First-principles data

According to r2SCAN+rVV10, Ca(111) in contact with Ti2N(110) has an ideal work of separation (W_sep) of 1.83 J m-2, a W_adh (upper limit 2 × metal surface energy) of 1.12 J m-2, a Young contact angle θY of 0 ° and a separation between the metal and substrate slabs of 2.08 Å.

According to r2SCAN+rVV10, tetragonal TiAl3(001) on top of fcc Pd(100) has a separation work of 5.84 J m-2, a shortest film–substrate distance of 2.51 Å and a contact potential of -0.897 eV.

At the r2SCAN+rVV10 level, I4/mcm SrS2(001) on P42/mnm GeO2(100), fit 2 shows a separation work of 0.916 J m-2, a shortest film–substrate distance of 2.41 Å and an interface dipole of -1.89 eV.

At the r2SCAN+rVV10 level, P63/mmc Ru(10-11) on R-3c Ga2O3(01-12) (remark: this method failed a lab check: work of separation) shows a separation work of 2.17 J m-2.

At the r2SCAN+rVV10 level, I4/mmm Ba2HfS4(110) on P42/mnm TiO2(110) shows a separation work of 0.849 J m-2, a shortest film–substrate distance of 2.14 Å and an interface dipole of 0.101 eV.

According to r2SCAN+rVV10, trigonal Se(10-10) on top of tetragonal CuInS2(101) has a separation work of 0.356 J m-2, a shortest film–substrate distance of 2.35 Å and an interface dipole of -0.697 eV.

At the r2SCAN+rVV10 level, trigonal ZrTe2(0001) on top of tetragonal PbTiO3(100) (remark: this method failed a lab check: work of separation) shows a separation work of 0.379 J m-2.

According to r2SCAN+rVV10, cubic NaBr(100) on top of defect chalcopyrite ZnIn2Se4(100) has a separation work of 0.163 J m-2, a shortest film–substrate distance of 3.11 Å and an interface dipole of -0.0410 eV.

At the r2SCAN+rVV10 level, Fd-3m LaRh2(100) on P63/mcm Zr5Ge3(10-10) shows a separation work of 3.51 J m-2, a shortest film–substrate distance of 2.42 Å and a contact potential of 0.408 eV.

According to r2SCAN+rVV10, R-3 NiTiO3(0001) on P-3m1 BaMg2P2(0001) has a separation work of 1.72 J m-2, a shortest film–substrate distance of 1.99 Å and an interface dipole of -0.265 eV.

At the r2SCAN+rVV10 level, hexagonal Ta2GaC(0001) on top of hexagonal CuS(0001) shows a separation work of 4.23 J m-2, a shortest film–substrate distance of 2.44 Å and a contact potential of 1.30 eV.

According to r2SCAN+rVV10, half-Heusler LiZnP(110) on top of cubic PoO2(110) has a separation work of 1.52 J m-2, a shortest film–substrate distance of 1.85 Å and an interface dipole of 0.665 eV.

According to r2SCAN+rVV10, hexagonal TaB2(10-11) on top of half-Heusler NbFeSb(110) (remark: this method failed a lab check: work of separation) has a separation work of 2.91 J m-2.

According to r2SCAN+rVV10, Fm-3m Al(111) on F-43m AlSb(110) (remark: this method failed a lab check: work of separation) has a separation work of 0.894 J m-2.

At the r2SCAN+rVV10 level, cubic Laves phase ScNi2(100) on top of cubic TaN(100) shows a separation work of 3.10 J m-2, a shortest film–substrate distance of 1.85 Å and a contact potential of 0.702 eV.

According to r2SCAN+rVV10, orthorhombic Gd3GaO6(110) on top of apatite Ca5P3O12F(11-20) has a separation work of 1.56 J m-2, a shortest film–substrate distance of 2.27 Å and an interface dipole of 0.154 eV.

According to r2SCAN+rVV10, tetragonal Sn(101) on top of CsCl-type NdZn(111), fit 4 has a separation work of 2.20 J m-2, a shortest film–substrate distance of 2.75 Å and a contact potential of 1.97 eV.

According to r2SCAN+rVV10, NiAl(110) in contact with tetragonal zirconia-structured ZrO2(001) (remark: this method failed a lab check: a work of adhesion's change between two substrates) has an ideal work of separation (W_sep) of 0.910 J m-2, a W_adh (upper limit 2 × metal surface energy) of 0.912 J m-2 and a Young contact angle θY of 123 °.

At the r2SCAN+rVV10 level, Pnnm CuSe2(101) on Pnma YCuS2(100) (remark: this method failed a lab check: work of separation) shows a separation work of 0.360 J m-2.

According to r2SCAN+rVV10, Fm-3m Rh(100) on Fm-3m LiF(100) (remark: this method failed a lab check: work of separation) has a separation work of 0.645 J m-2.

At the r2SCAN+rVV10 level, fcc Au(100) on top of tetragonal Ba2ZrO4(001) (remark: this method failed a lab check: work of separation) shows a separation work of 0.853 J m-2.

According to r2SCAN+rVV10, bcc Li(110) on top of hexagonal LiPd(10-11) has a separation work of 1.60 J m-2, a shortest film–substrate distance of 2.53 Å and a contact potential of -0.364 eV.

At the r2SCAN+rVV10 level, orthorhombic PdSi(011) on top of rhombohedral Ge4As2Te7(0001) (remark: this method failed a lab check: work of separation) shows a separation work of 0.794 J m-2.

At the r2SCAN+rVV10 level, orthorhombic GeSe(001) on top of spinel MgSc2S4(110) shows a separation work of 0.522 J m-2, a shortest film–substrate distance of 2.27 Å and an interface dipole of -0.144 eV.